| formula | system | functional | remark | energy relative to the polar Pca21 phase [meV per formula unit] |
|---|---|---|---|---|
| antipolar orthorhombic (Pbca) HfO2 with Ta on 3.12% of the cation sites and N on 1.56% of the anion sites | stress-free, one quasi-random Hf31TaO63N cell | DFT-LDA | not checked against measurements | -17.9 |
| antipolar orthorhombic (Pbca) Hf0.5Zr0.5O2 with Dy on 6.25% of the cation sites and compensating vacancies on 1.56% of the O sites | stress-free, one quasi-random Hf15Zr15Dy2O63 cell | DFT (PBEsol) | not checked against measurements | -10.0 |
| antipolar orthorhombic ZrO2 (Pbca) with 6.25 cat.% Al, 3.12 cat.% Ge and charge-compensating oxygen vacancies (1.56% of O sites) | stress-free, Zr29Al2GeO63 SQS supercell, one configuration | HSE06 on r2SCAN+rVV10 geometries | not checked against measurements; the polar phase is strongly distorted | 31.3 |
| La,Nb co-doped antipolar orthorhombic Pbca HfO2 with 12.5% La and 12.5% Nb on the cation sites | stress-free, Hf24La4Nb4O64 SQS supercell, one configuration | HSE06 on r2SCAN+rVV10 geometries | not checked against measurements | 2.8 |
| antipolar orthorhombic HfO2 (Pbca) with 6.25 cat.% La, 6.25 cat.% Sc and charge-compensating oxygen vacancies (3.12% of O sites) | stress-free, Hf28La2Sc2O62 SQS supercell, one configuration | DFT (PBEsol) | not checked against measurements | -10.6 |
| Y/Ta co-doped tetragonal ZrO2 (P42/nmc) with 3.12% Y and 3.12% Ta on the cation sites | stress-free, Zr30YTaO64 SQS supercell, one configuration | DFT (PBEsol) | the same calculation in r2SCAN+rVV10 missed its lab check | 23.7 |
| monoclinic (P21/c) Hf0.5Zr0.5O2 with Gd on 12.5% of the cation sites, Ti on 6.25% of the cation sites and compensating vacancies on 3.12% of the O sites | stress-free, one quasi-random Hf13Zr13Gd4Ti2O62 cell | HSE06 on r2SCAN+rVV10 geometries | not checked against measurements; the polar phase is strongly distorted | -33.7 |
| charge-compensated Sb-doped tetragonal Hf0.5Zr0.5O2 (P42/nmc) with Sb on 6.25% of cation sites and vacancies on 1.56% of O sites | stress-free, Hf15Zr15Sb2O63 SQS supercell, one configuration | r2SCAN meta-GGA | the same calculation in r2SCAN+rVV10 missed its lab check; the tetragonal cell is distorted, and is tetragonal only on average | 19.7 |
| monoclinic (P21/c) Hf0.25Zr0.75O2 with Ce on 3.12% of the cation sites | stress-free, one quasi-random Zr24Hf7CeO64 cell | HSE06 on r2SCAN+rVV10 geometries | not checked against measurements | -57.4 |
| antipolar orthorhombic (Pbca) ZrO2 with Y on 6.25% of the cation sites and compensating vacancies on 1.56% of the O sites, with the dopants filling adjacent cation planes in turn, normal to the polar phase's b axis | no external stress, supercell composition Zr30Y2O63 | DFT (PBEsol) | not checked against measurements | -8.5 |
| antipolar orthorhombic (Pbca) ZrO2 with La on 12.5% of the cation sites and compensating vacancies on 3.12% of the O sites, with the dopants filling adjacent cation planes in turn, normal to the polar phase's a axis | no external stress, supercell composition Zr28La4O62 | HSE06 on r2SCAN+rVV10 geometries | not checked against measurements; a more distorted form of the stress-free polar phase is lower | -15.4 |
| La,Mo co-doped antipolar orthorhombic Pbca HfO2 with 6.25% La and 3.12% Mo on the cation sites | stress-free, Hf29La2MoO64 SQS supercell, one configuration | DFT (PBEsol) | not checked against measurements | -15.4 |
| vacancy-compensated Mg-doped Hf0.5Zr0.5O2 (monoclinic, P21/c) with 3.12% Mg on cation sites and 1.56% vacancies on O sites | stress-free, Zr16Hf15MgO63 SQS supercell, one configuration | r2SCAN+rVV10 | not checked against measurements | -38.1 |
| tetragonal polymorph of HfO2 (P42/nmc) with zirconium replacing 25% of the host cations | stress-free, Hf24Zr8O64 SQS supercell, one configuration | HSE06 on r2SCAN+rVV10 geometries | the same calculation in r2SCAN+rVV10 missed its lab check | 65.6 |
| charge-compensated La-doped tetragonal ZrO2 (P42/nmc) with La on 6.25% of cation sites and vacancies on 1.56% of O sites | stress-free, Zr30La2O63 SQS supercell, one configuration | DFT-LDA | the same calculation in r2SCAN+rVV10 missed its lab check | -16.0 |
| antipolar orthorhombic HfO2 (Pbca) with 12.5 cat.% Al, 6.25 cat.% Ti and charge-compensating oxygen vacancies (3.12% of O sites) | stress-free, Hf26Al4Ti2O62 SQS supercell, one configuration | HSE06 on r2SCAN+rVV10 geometries | not checked against measurements; the polar phase is strongly distorted | 26.5 |
| Er-doped orthorhombic Pbcn HfO2 with 6.25% of cation sites doped and charge-compensating O vacancies on 1.56% of O sites | stress-free, Hf30Er2O63 SQS supercell, one configuration | r2SCAN+rVV10 | not checked against measurements | 91.3 |
| Si-doped m-ZrO2 (P21/c), 6.25 cat% Si | stress-free, Zr30Si2O64 SQS supercell, one configuration | DFT-LDA | not checked against measurements | -29.1 |
| antipolar orthorhombic Hf0.5Zr0.5O2 (Pbca) with 12.5 cat.% Gd, 6.25 cat.% Ce and charge-compensating oxygen vacancies (3.12% of O sites) | stress-free, Hf13Zr13Gd4Ce2O62 SQS supercell, one configuration | r2SCAN+rVV10 | not checked against measurements; the polar phase is strongly distorted; a more distorted form of the stress-free polar phase is lower; the antipolar phase is strongly distorted | -19.0 |
| Hf0.5Zr0.5O2 in the centrosymmetric orthorhombic Pbcn structure with gallium substituting for 6.25% of the cations and fluorine for 3.12% of the anions | stress-free, Hf15Zr15Ga2O62F2 SQS supercell, one configuration | r2SCAN+rVV10 | not checked against measurements | 71.3 |
| tetragonal polymorph of Hf0.5Zr0.5O2 (P42/nmc) with cerium replacing 25% of the host cations | stress-free, Hf12Zr12Ce8O64 SQS supercell, one configuration | r2SCAN meta-GGA | the same calculation in r2SCAN+rVV10 missed its lab check; the tetragonal cell has distorted in this method | 4.6 |
| antipolar orthorhombic HfO2 (Pbca) with 6.25 cat.% Y, 3.12 cat.% Ti and charge-compensating oxygen vacancies (1.56% of O sites) | stress-free, Hf29Y2TiO63 SQS supercell, one configuration | DFT-LDA | not checked against measurements | -14.1 |
| tetragonal (P42/nmc) ZrO2 with Ti on 12.5% of the cation sites | stress-free, one quasi-random Zr28Ti4O64 cell | DFT (PBEsol) | the same calculation in r2SCAN+rVV10 missed its lab check | 10.1 |
| tetragonal P42/nmc HfO2 co-doped with Sc on 6.25% of cation sites and F on 3.12% of anion sites | stress-free, Hf30Sc2O62F2 SQS supercell, one configuration | r2SCAN+rVV10 | this method missed its lab check | 78.8 |